DFT results

Q: What does r²SCAN on r²SCAN+rVV10 geometries give for a vacancy of O at the head-to-tail 90° domain wall on (011) in polar orthorhombic (Pca21) HfO2 (a twin that exchanges b and c, by the operation (a,c,b), charge +2, defect at (0.25, 0.75, 0.75) of the non-polar parent's cell, 3-fold O site, one defect per 74 Å² of wall) (remark: not checked against measurements; the periodic cell distorts the wall's potential step; uncorrected for its images' field, which can attract the wall)?
A: The magnitude of ΔE between the domains on either side of the wall is 0.000 eV.

Q: What does r²SCAN+rVV10 give for Al substituting for Hf paired with an O vacancy at the 180° domain wall on (010) in polar orthorhombic (Pca2₁) Hf0.5Zr0.5O2 (tetragonal pattern preserved, polar layers aligned, layered cation ordering along c, charge state +1, defect at (0, 0, 0) and (-0.25, -0.25, 0.25) in the nonpolar parent cell, 3-fold coordinated O site, one defect per 53 Å² of wall area) (remark: not checked against measurements; uncorrected for its images' field, which can attract the wall)?
A: The magnitude of ΔE between the domains on either side of the wall is 0.140 eV.

Task: estimate the r²SCAN+rVV10 result for Y substituting for Hf paired with an O vacancy at the 180° domain wall on (100) in polar orthorhombic (Pca2₁) Hf0.5Zr0.5O2 (tetragonal pattern inverted, polar layers in registry, alternating-layer cation order along c, q = +1, defect sites (0, 0, 0) and (-0.25, -0.25, -0.25) in the nonpolar reference cell, 3-coordinate O site, 1 complex per 51 Å² of DW) (remark: not checked against measurements; uncorrected for its images' field, which can attract the wall; the defect changes its form as the wall passes).
Answer: magnitude of ΔE between the domains on either side of the wall 0.805 eV